Calculated properties

With HSE06, we obtain for holes trapped by the film itself in a-Al2O3 (remark: this method missed its lab check; a learned potential made the glass) a site-to-site standard deviation of the vertical transition level (+2 → +1) relative to the valence band maximum of 0.41 eV and a site-to-site standard deviation of the vertical transition level (+1 → 0) relative to the valence band maximum of 0.44 eV.

With HSE06, we obtain for interstitial Pt in amorphous InGaZnO4 (remark: this method missed its lab check; a learned potential made the glass; only 2 of 6 sites gave a value) a site-to-site standard deviation of the vertical transition level (+1 → 0) relative to the valence band maximum of 0.28 eV and a site-to-site standard deviation of the vertical transition level (-1 → 0) relative to the valence band maximum of 0.10 eV.

Calculations on interstitial Cu in amorphous TiO2 with HSE06 (remark: this method missed its lab check; a learned potential made the glass) yield a site-to-site standard deviation of the vertical transition level (+3 → +2) relative to the valence band maximum of 0.21 eV, a site-to-site standard deviation of the vertical transition level (+2 → +1) relative to the valence band maximum of 0.22 eV and a site-to-site standard deviation of the vertical transition level (+1 → +2) relative to the valence band maximum of 0.28 eV.

Calculations on electrons trapped by the film itself in amorphous La2O3 with HSE06 (remark: this method missed its lab check; a learned potential made the glass) yield a site-to-site standard deviation of the vertical transition level (-1 → 0) relative to the valence band maximum of 0.12 eV and a site-to-site standard deviation of the vertical transition level (-2 → -1) relative to the valence band maximum of 0.11 eV.